| Formula | Symmetry | Case | Method | Result |
|---|---|---|---|---|
| CaMoO₃ | Cmcm | -3% biaxial strain in the (001) plane | PBEsol | longest Ca–neighbour distance in the first coordination sphere 2.514 Å; ε⊥ (normal to the (001) plane) 1.371 % |
| CaZn2 | Imma | at 2 GPa | PBEsol | longest Ca–neighbour distance in the first coordination sphere 3.662 Å; (V − V0)/V0 -3.500 % |
| Li₄CaB₂O₆ | Pnnm | +1.5% biaxial strain in the (100) plane | PBE | longest Ca–neighbour distance in the first coordination sphere 2.448 Å; ε⊥ (normal to the (100) plane) -1.116 % |
| CaMgAsI | Pmm2 | +3% biaxial strain in the (001) plane | PBEsol | longest Ca–neighbour distance in the first coordination sphere 3.129 Å; ε⊥ (normal to the (001) plane) -4.475 % |